## Mg3Al intermetallic in Fmmm
PBEsol+SOC results
mean density of states in a window of roughly ±0.4 eV centred on EF: 0.422 states/eV per atom

## PtCuAl intermetallic in Ama2
HSE06 results
mean density of states in a window of roughly ±0.2 eV centred on EF: 0.273 states/eV per atom

## YSeF in P-6m2
HSE06 results
theoretical direct gap Eg,dir: 2.345 eV

## NaLi2BiBr6 in R-3
HSE06 results
theoretical VBM–CBM gap: 4.3 eV